First-principles data

[HSE06 ΔSCF on r2SCAN geometries] Ga-Zn-O in the amorphous phase (Ga:Zn at. ratio 2:1), Ga atom (neighbours O at 1.84, 1.90 and 1.94 Å; H at 1.56 Å; nearest metal Ga at 2.98 Å; 1.56 Å from the defect) at an O vacancy holding one H (charge +1; as H on metal; the missing O was bonded to 3 Ga; nearest metals Ga at 1.6 Å, Ga at 2.7 Å, Ga at 3.2 Å, Ga at 3.4 Å and Zn at 3.4 Å) (remark: not checked against measurements; a learned potential made the glass; without the cell's charged background, about 0.2 eV higher per unit of positive charge): Ga 2p core-level binding energy shift relative to the Ga average in the defect-free film = -0.10 eV
[harmonic transition-state theory on rev-vdW-DF2] Ni(CH2CHCH2)2* + H* → Ni(CH2CHCH2)* + CH3CHCH2* step on the (111) surface of NiSi, Ni/Si-terminated and precovered with 2.6 H per nm², 1.16 nm² cell (remark: this method missed its lab check on clean surfaces' barriers; the layer rearranges into a higher form than its reference, and a lower one may exist; may be too fast, as any rise to the separated fragments isn't counted): lg(kf/s⁻¹) at 200 °C, site-normalised, unit coverages = 7.6, lg(kf/s⁻¹) at 300 °C, site-normalised, unit coverages = 8.7, lg(kf/s⁻¹) at 400 °C, site-normalised, unit coverages = 9.4
[r2SCAN+rVV10 with HSE06 band edges + a hydrogenic model with r2SCAN's band mass] zincblende cadmium(II) telluride (F-43m, no. 216), Y_Cd, in the growth that favours it most, with chemical potentials relative to the elements of -2.67 eV for Y and 0 eV for Cd (remark: not checked against measurements): formation energy at the VBM for charge state 0 = 1.55 eV
[HSE06-D3(BJ)//r2SCAN+rVV10 with a CCSD(T) cluster correction] Si(110), with one F on each top Si atom, etch step (*Si)(*SiF)2SiF + F2(g) → (*Si)(*SiF)SiF2 + *SiF2 (F2 breaking the Si-Si chain bond), 1.25 nm² cell (remark: not checked against measurements; the molecule's second half may instead land elsewhere or escape): product energy relative to the separated reactants = -6.98 eV
[r2SCAN] hexagonal lanthanum(III) oxide (P-3m1, no. 164), (Al_La–Zr_La) defect complex, charge +1, C1 but nearly Cs symmetry, local vibrational mode: the 4th highest of 4 found about its light atoms, mainly a stretch of O-Al (remark: its lab check passed, but had no case like this): ¹⁶O → ¹⁸O isotope shift of the harmonic frequency for an O atom 1.81 Å from the defect Al atom = -15.5 cm⁻¹
[r2SCAN] S transport along the Σ5 (001) twist grain boundary in fcc Rh (remark: this method missed its lab check): Arrhenius activation energy for diffusion along [310], including any point-defect formation term = 1.13 eV, Arrhenius activation energy for diffusion along [-130], including any point-defect formation term = 1.11 eV, change in diffusion activation energy from bulk to boundary (direction of lowest activation energy) = -1.06 eV, Qgb,min − Q_bulk + E_seg = -2.41 eV
[RPBE] manganese at the coincidence-lattice interface of molybdenum (110) with the nitrogen-terminated (0001) face of WC-type TaN, one solute atom per 1.05 nm², matched at 15:14 surface cells, rotated by 0.4°, TaN strained by 1.4% and -0.7% (remark: the same calculation in r2SCAN missed its lab check; an idealized interface, with no sites tried inside the TaN; the fracture surfaces are metastable): ΔW_sep per solute atom (Rice-Wang), solute on the TaN fracture surface, negative for embrittlement = -1.24 eV
[r2SCAN] hexagonal NbSi2 (niobium disilicide) (P6222, no. 180), V_Si–B complex, B next to 7 Si and 5 Nb: ħω_min of the three B normal modes (frozen host) = 29 meV, B vibrational energy ħω (middle of three modes, frozen host lattice) = 29 meV, highest vibrational mode energy ħω of B (host atoms fixed) = 42 meV
[r2SCAN with semicore states] In-Ga-O in the amorphous phase (In:Ga at. ratio 1:1), O atom (bonded to 2 In and 2 Ga at 1.97 to 2.21 Å), defect-free, quenched sample 6 (remark: such values missed their lab check; a learned potential made the glass): ¹⁷O QCC (C_Q) = 1.85 MHz
[rev-vdW-DF2] bare Ag(111), ordered monolayer of the sulfonic acid C12H26O3S (R-SO3H → RSO3* + ½ H2, R = dodecyl) (remark: not checked against measurements; a small difference, which magnifies errors): reaction energy per additional molecule as coverage goes from 3.47 to 3.97 nm⁻² (negative if favourable) = -1.9 eV, reaction energy per additional molecule as coverage goes from 3.97 to 4.63 nm⁻² (negative if favourable) = -1.8 eV
[PBEsol on r2SCAN geometries] hexagonal TaN (tantalum(III) nitride) (P-62m, no. 189), Zn_Ta, the lowest of the inequivalent sites (remark: not checked against measurements; may not be converged with the cell's size): Zn impurity formation energy, referenced to bulk Zn and bulk Ta = 3.04 eV
[r2SCAN] amorphous Ga2O3, Ga atom (bonded to 5 O; 3.90 Å from the defect) at an O vacancy with one H 2.6 Å away (charge -1; as H on metal; the missing O was bonded to 4 Ga; the metals nearest to the vacant site are Ga at 1.5 Å, Ga at 1.8 Å, Ga at 2.3 Å, Ga at 2.3 Å and Ga at 3.3 Å) (remark: such values missed their lab check; a learned potential made the glass; metals trap two of the electrons): nuclear quadrupole coupling constant C_Q of ⁷¹Ga = 17.5 MHz, asymmetry ηQ of the quadrupole coupling tensor = 0.59
[r2SCAN+rVV10] amorphous SiO2 slab bearing 4.1 OH per square nanometer of surface, band of the O-H stretch of hydrogen-bonded OH bonded to Si (the 2nd highest in wavenumber of 3 such; one mode per cell) at the reacting site after the step O-H* + SiMe3(NEt2) → O-SiMe2(NEt2)* + CH4, 1.5 nm² cell (remark: one small patch, and a learned potential made the glass; the product may have lower forms): average length of the stretching bonds = 0.982 Å, Cartesian IFC between the bonded atoms in the bond direction = 39.7 eV/Å², hydrogen-bonding distance r(H···O) = 1.66 Å
[HSE06 ΔSCF on r2SCAN+rVV10 geometries] hydroxylated m-HfO2(-111) with terminal and bridging OH coverages of 2.3 and 2.3 nm⁻², N atom (bonded to 2 C and Si, and to Hf of the surface) of intact adsorbed SiH3(NMe2), coverage 0.76 per nm² (remark: its lab check passed, but had no case like this): EB(N 1s) (adsorbate-free surface E_vac = 0, calibrated to one experimental line) = 403.37 eV
[HSE06] HfZrO4 (hafnium zirconate) (Pc, no. 7), Co_Hf, polar orthorhombic phase, Hf and Zr in alternate (001) planes, charge 0, spin 5/2, about C1 symmetry, nucleus: Co with 6 O at 1.96 to 2.09 Å, part of the defect and with the most spin (remark: transition-metal guests' couplings missed their lab check; a lower, rearranged state exists; the orbital term is left out, and may be large): cobalt-59 hyperfine interaction tensor eigenvalue closest to zero = -74.3 MHz, principal component of A(⁵⁹Co) with intermediate magnitude = -179 MHz, largest-magnitude ⁵⁹Co principal HFCC Aii = -183 MHz, core contribution to the ⁵⁹Co Fermi-contact hyperfine constant = -167 MHz
[ωB97M-V with measured sublimation enthalpies and rev-vdW-DF2's formation energy of the solid] reaction Ti(N(CH3)2)2Cl2(g) + 4 Si2H6(g) → TiSi2(s) + 2 CH3NCH2(g) + 2 SiH3Cl(g) + 2 H2(g) + 4 SiH4(g) (remark: this method missed its lab check): change in enthalpy on reaction, ΔH, at 298 K = 0.73 eV